Computed values

[GGA-PBEsol] SbGeSi6 (R3): mass density = 3.821 g cm⁻³, mean distance to the closest neighbouring atom = 2.399 Å, lattice constant a = 9.740 Å, unit-cell edge length c = 5.759 Å, average distance from the Sb site to its 5 nearest neighbors = 2.725 Å
[r²SCAN] Zn2AgHf (Fm-3m): mass density = 10.61 g cm⁻³, mean distance to the closest neighbouring atom = 2.768 Å, lattice constant a = 6.392 Å, average distance from the Hf site to its 8 nearest neighbors = 2.768 Å
[r²SCAN] SrBaPH (P6_3mc): mass density = 3.688 g cm⁻³, mean distance to the closest neighbouring atom = 2.731 Å, lattice constant a = 5.051 Å, unit-cell edge length c = 10.47 Å, mean first-shell distance at the Sr site = 2.516 Å
[r²SCAN] Zr4TiV3As4 (C2/m): mass density = 7.097 g cm⁻³, mean distance to the closest neighbouring atom = 2.655 Å, lattice constant a = 5.301 Å, unit-cell edge length b = 14.41 Å, unit-cell edge length c = 5.300 Å, β angle of the conventional unit cell = 90.35 deg
[r²SCAN] Sc3C2 (R-3c): mass density = 3.462 g cm⁻³, mean distance to the closest neighbouring atom = 2.282 Å, lattice constant a = 5.724 Å, unit-cell edge length c = 16.12 Å, min. NN distance for Sc = 2.282 Å
[r²SCAN] CdAl2Se3Te (P1): mass density = 4.523 g cm⁻³, mean distance to the closest neighbouring atom = 2.473 Å, lattice constant a = 5.896 Å, unit-cell edge length b = 5.987 Å, unit-cell edge length c = 6.834 Å, avg. distance from Al to its 4 NNs = 2.460 Å
[r²SCAN] Sc2Se3 (R-3c): mass density = 4.455 g cm⁻³, mean distance to the closest neighbouring atom = 2.684 Å, lattice constant a = 6.752 Å, unit-cell edge length c = 18.51 Å, average distance from the Se site to its 4 nearest neighbors = 2.711 Å; vs experiment: Sc2Se3 (Sc2S3 type, orthorhombic, Fddd): density 4.55 g/cm³ (298 K)
[r²SCAN] TaZr3Mo3Al (R3): mass density = 8.724 g cm⁻³, mean distance to the closest neighbouring atom = 2.678 Å, lattice constant a = 7.459 Å, unit-cell edge length c = 9.120 Å, average distance from the Zr site to its 14 nearest neighbors = 3.070 Å
[GGA-PBEsol] Sr2Mg2Zn3AgSi4 (Cm): mass density = 4.498 g cm⁻³, mean distance to the closest neighbouring atom = 2.627 Å, lattice constant a = 16.87 Å, unit-cell edge length b = 4.200 Å, unit-cell edge length c = 7.369 Å, β angle of the conventional unit cell = 115.1 deg
[r²SCAN] Zn2Ge2Bi3As (C2): mass density = 6.982 g cm⁻³, mean distance to the closest neighbouring atom = 2.558 Å, lattice constant a = 13.61 Å, unit-cell edge length b = 6.202 Å, unit-cell edge length c = 6.124 Å, β angle of the conventional unit cell = 115.9 deg
[r²SCAN] Li2KF3 (I4/mmm): mass density = 2.681 g cm⁻³, mean distance to the closest neighbouring atom = 2.025 Å, lattice constant a = 3.760 Å, unit-cell edge length c = 9.639 Å, average distance from the K site to its 22 nearest neighbors = 3.043 Å
[r²SCAN] Zr4Sc2C3 (C2/m): mass density = 5.211 g cm⁻³, mean distance to the closest neighbouring atom = 2.290 Å, lattice constant a = 5.774 Å, unit-cell edge length b = 10.01 Å, unit-cell edge length c = 5.742 Å, β angle of the conventional unit cell = 109.5 deg
[GGA-PBEsol] InGaNSb (P21/m): mass density = 7.035 g cm⁻³, mean distance to the closest neighbouring atom = 2.178 Å, lattice constant a = 3.276 Å, unit-cell edge length b = 5.212 Å, unit-cell edge length c = 8.998 Å, β angle of the conventional unit cell = 100.1 deg
[r²SCAN] Sn5C4Ge (I-4m2): mass density = 6.515 g cm⁻³, mean distance to the closest neighbouring atom = 2.252 Å, lattice constant a = 3.713 Å, unit-cell edge length c = 26.41 Å, mean first-shell distance at the Sn site = 2.223 Å
[GGA-PBEsol] Pb4S2SeTe (Cm): mass density = 6.663 g cm⁻³, mean distance to the closest neighbouring atom = 2.893 Å, lattice constant a = 15.52 Å, unit-cell edge length c = 9.577 Å, β angle of the conventional unit cell = 128.0 deg, average distance from the Pb site to its 4 nearest neighbors = 2.960 Å
[r²SCAN] Na2TlCl3 (Immm): mass density = 3.756 g cm⁻³, mean distance to the closest neighbouring atom = 2.827 Å, lattice constant a = 4.079 Å, unit-cell edge length b = 6.090 Å, unit-cell edge length c = 12.70 Å, average distance from the Na site to its 6 nearest neighbors = 2.911 Å
[GGA-PBEsol] Sc3PS2 (Immm): mass density = 3.652 g cm⁻³, mean distance to the closest neighbouring atom = 2.574 Å, lattice constant a = 3.666 Å, unit-cell edge length b = 5.178 Å, unit-cell edge length c = 11.02 Å, average distance from the Sc site to its 6 nearest neighbors = 2.593 Å
[r²SCAN] In3Pd2Ni (P-3m1): mass density = 10.18 g cm⁻³, mean distance to the closest neighbouring atom = 2.770 Å, lattice constant a = 4.545 Å, unit-cell edge length c = 5.616 Å, average distance from the Ni site to its 8 nearest neighbors = 2.777 Å
[HSE06+D3] AlS (P63/mmc): mass density = 2.223 g cm⁻³, mean distance to the closest neighbouring atom = 2.301 Å, lattice constant a = 3.547 Å, unit-cell edge length c = 16.19 Å, average distance from the Al site to its 4 nearest neighbors = 2.372 Å
[GGA-PBEsol] CuMgSi (P4/nmm): mass density = 4.127 g cm⁻³, mean distance to the closest neighbouring atom = 2.508 Å, lattice constant a = 3.888 Å, unit-cell edge length c = 6.173 Å, average distance from the Cu site to its 4 nearest neighbors = 2.411 Å
[r²SCAN] wolframite-type InVO4 (P2/c): mass density = 5.791 g cm⁻³, mean distance to the closest neighbouring atom = 1.832 Å, lattice constant a = 4.737 Å, unit-cell edge length b = 5.632 Å, unit-cell edge length c = 4.942 Å, β angle of the conventional unit cell = 92.14 deg; vs experiment: InVO4 (phase not stated): density 4.61 g/cm³ (crystalline phase)
[r²SCAN] GaPS2Se2 (C2): mass density = 3.592 g cm⁻³, mean distance to the closest neighbouring atom = 2.152 Å, lattice constant a = 8.112 Å, unit-cell edge length b = 9.055 Å, unit-cell edge length c = 5.641 Å, β angle of the conventional unit cell = 133.9 deg
[r²SCAN] CuHg3 (I4/mmm): mass density = 13.76 g cm⁻³, mean distance to the closest neighbouring atom = 3.033 Å, lattice constant a = 4.367 Å, unit-cell edge length c = 8.419 Å, average distance from the Hg site to its 12 nearest neighbors = 3.051 Å
[r²SCAN] A15 V3Sn (Pm-3n), -1% uniaxial strain along [110]: mass density = 7.511 g cm⁻³, mean distance to the closest neighbouring atom = 2.538 Å, smallest first-neighbour distance of tin = 2.755 Å, first-shell Sn bond distance (max.) = 2.760 Å, mean transverse strain ε_trans = 0.447 %